Computed values

With G0W0@r2SCAN, we obtain for ordered MgTe₀.₈S₀.₂ (space group I4̄m2, No. 119) a calculated smallest vertical QP gap minus fundamental QP gap (G₀W₀ without e–h interaction) of 0.00 eV. With G0W0@r2SCAN, we obtain for ZnBeSe2 (space group I-42d) a calculated smallest vertical QP gap minus fundamental QP gap (G₀W₀ without e–h interaction) of 0.00 eV. With G0W0@r2SCAN, we obtain for ordered Mg₀.₇₅Zn₀.₂₅S (space group P4̄3m, No. 215) a calculated smallest vertical QP gap minus fundamental QP gap (G₀W₀ without e–h interaction) of 0.00 eV. Calculations on Ba2MgO3 (space group C2/c) with G0W0@r2SCAN yield a calculated smallest vertical QP gap minus fundamental QP gap (G₀W₀ without e–h interaction) of 0.00 eV. Calculations on Sr₂SiO₄ (strontium orthosilicate) (space group Pnma, No. 62) with G0W0@r2SCAN yield a calculated smallest vertical QP gap minus fundamental QP gap (G₀W₀ without e–h interaction) of 0.08 eV. Calculations on GeAsSe (space group Pnna, No. 52) with G0W0@r2SCAN yield a calculated smallest vertical QP gap minus fundamental QP gap (G₀W₀ without e–h interaction) of 0.09 eV. Calculations on ZrGeO4 (space group I41/a) with G0W0@r2SCAN yield a calculated smallest vertical QP gap minus fundamental QP gap (G₀W₀ without e–h interaction) of 0.14 eV. With G0W0@r2SCAN, we obtain for YAlGeO5 (space group Pbam) a calculated smallest vertical QP gap minus fundamental QP gap (G₀W₀ without e–h interaction) of 0.00 eV. With G0W0@r2SCAN, we obtain for SeO₂ (selenium dioxide) (space group P4₂/mbc, No. 135) a calculated smallest vertical QP gap minus fundamental QP gap (G₀W₀ without e–h interaction) of 0.28 eV. With G0W0@r2SCAN, we obtain for β-silicon nitride a calculated smallest vertical QP gap minus fundamental QP gap (G₀W₀ without e–h interaction) of 0.23 eV. With G0W0@r2SCAN, we obtain for HfSnO4 (space group Cmmm) a calculated smallest vertical QP gap minus fundamental QP gap (G₀W₀ without e–h interaction) of 0.00 eV. With G0W0@r2SCAN, we obtain for ZnErAsO (space group P4/nmm, No. 129) (remark: 4f levels left out) a calculated smallest vertical QP gap minus fundamental QP gap (G₀W₀ without e–h interaction) of 0.00 eV. Calculations on YHfF7 (space group P21) with G0W0@r2SCAN yield a calculated smallest vertical QP gap minus fundamental QP gap (G₀W₀ without e–h interaction) of 0.04 eV. With G0W0@r2SCAN, we obtain for rock-salt barium oxide a calculated smallest vertical QP gap minus fundamental QP gap (G₀W₀ without e–h interaction) of 0.00 eV. Calculations on ScSbO3 (space group Pmmn) with G0W0@r2SCAN yield a calculated smallest vertical QP gap minus fundamental QP gap (G₀W₀ without e–h interaction) of 0.17 eV. Calculations on Mo₂YCsO₈ (space group P2/c, No. 13) with G0W0@r2SCAN yield a calculated smallest vertical QP gap minus fundamental QP gap (G₀W₀ without e–h interaction) of 0.02 eV.